HSE06 gives the Li–Au complex (Li$_{i}$–Au$_{Si}$) in Si (silicon) (charge +1, spin 3/2, about C3v symmetry, nucleus: Si with 4 Si at 2.36 Å, 5.96 Å from the atom with the most spin, mean of 6 alike) (remark: the ground state is unsure; the isotropic part lacks core polarization) a principal ²⁹Si hyperfine value (smallest in size) of -4.17 MHz, a principal ²⁹Si hyperfine value (middle in size) of -4.31 MHz and a principal ²⁹Si hyperfine value (largest in size) of -8.90 MHz.
HSE06 gives the Si–Ge complex (Si$_{Zr}$–Ge$_{Zr}$) in m-zirconium dioxide (charge +1, spin 1/2, about C1 symmetry, nucleus: Si with 4 O at 1.64 to 1.68 Å, part of the defect, 2.84 Å from the atom with the most spin) (remark: the isotropic part lacks core polarization) a principal ²⁹Si hyperfine value (smallest in size) of 17.4 MHz, a principal ²⁹Si hyperfine value (middle in size) of 18.1 MHz and a principal ²⁹Si hyperfine value (largest in size) of 19.8 MHz.
HSE06 gives the F–C complex (F$_{C}$–C$_{Si}$) in 4H-silicon carbide (4H polytype, charge 0, spin 1/2, on the hexagonal site of Si and the quasi-cubic site of C, about Cs symmetry, nucleus: Si with 4 C at 1.87 to 2.00 Å, 3.22 Å from the atom with the most spin) (remark: the isotropic part lacks core polarization) a principal ²⁹Si hyperfine value (smallest in size) of -65.8 MHz, a principal ²⁹Si hyperfine value (middle in size) of -66.2 MHz and a principal ²⁹Si hyperfine value (largest in size) of -88.2 MHz.
HSE06 predicts that the Ti–Si complex (Ti$_{Hf}$–Si$_{Hf}$) in zircon-type hafnium silicate (charge +1, spin 1/2, about C1 symmetry, nucleus: Si with 4 O at 1.56 to 1.68 Å, 1.68 Å from the atom with the most spin) (remark: the isotropic part lacks core polarization) has a principal ²⁹Si hyperfine value (smallest in size) of 25.5 MHz, a principal ²⁹Si hyperfine value (middle in size) of 27.4 MHz and a principal ²⁹Si hyperfine value (largest in size) of 28.3 MHz.
HSE06 gives the vacancy–Sn complex (Vac$_{Si}$–Sn$_{Ge}$) in zinc-blende SiGe (space group F-43m) (an ordered alloy, charge +1, spin 1/2, about Cs symmetry, nucleus: Si with 4 Ge at 2.39 to 2.42 Å, 6.01 Å from the atom with the most spin, mean of 2 alike) (remark: sensitive to the k-mesh; the isotropic part lacks core polarization) a principal ²⁹Si hyperfine value (smallest in size) of -0.02 MHz, a principal ²⁹Si hyperfine value (middle in size) of -0.58 MHz and a principal ²⁹Si hyperfine value (largest in size) of -10.1 MHz.
HSE06 gives the F–Al complex (F$_{O}$–Al$_{Si}$) in sinoite (disilicon dinitride oxide) (charge -1, spin 1/2, about C1 symmetry, nucleus: Si with 1 O at 1.63 Å and 3 N at 1.71 to 1.73 Å, 3.1 Å from the atom with the most spin) (remark: this charge is never the stable one; the isotropic part lacks core polarization) a principal ²⁹Si hyperfine value (smallest in size) of -31.0 MHz, a principal ²⁹Si hyperfine value (middle in size) of -31.3 MHz and a principal ²⁹Si hyperfine value (largest in size) of -39.0 MHz.
HSE06 predicts that Rh on Si's site in beta-Si3N4 (space group P63/m) (charge -1, spin 1, about C1 symmetry, nucleus: Si with 4 N at 1.68 to 1.77 Å, 2.85 Å from the atom with the most spin) (remark: the isotropic part lacks core polarization) has a principal ²⁹Si hyperfine value (smallest in size) of 3.01 MHz, a principal ²⁹Si hyperfine value (middle in size) of 4.99 MHz and a principal ²⁹Si hyperfine value (largest in size) of 5.40 MHz.
HSE06 gives Cd replacing Si in alpha-quartz silica (charge +2, spin 2, about C2 symmetry, nucleus: Si with 4 O at 1.58 to 1.68 Å, 1.68 Å from the atom with the most spin, mean of 4 alike) (remark: a lower, rearranged state exists; the ground state is unsure; the isotropic part lacks core polarization) a principal ²⁹Si hyperfine value (smallest in size) of 7.89 MHz, a principal ²⁹Si hyperfine value (middle in size) of 8.40 MHz and a principal ²⁹Si hyperfine value (largest in size) of 8.82 MHz.